Computed values

Pd_n (n = 3) on O-precovered Mo(110) (½ ML O in threefold hollows, 2×1 periodicity), lowest form found, including any reaction with the surface by r²SCAN+rVV10 (remark: it reacts with the surface, and a lower structure may well be missing) → minimum intra-cluster Pd-Pd bond length 2.93 angstrom, nearest-neighbour distance to surface Mo 2.47 angstrom, sum of the Bader charges of the cluster atoms -1.10 e, net Hirshfeld spin moment of the cluster 0.0 μB, cluster–support adhesion energy, E$_{adh}$ (gas-phase cluster fixed in the adsorbed geometry as reference, positive for binding) 10.70 eV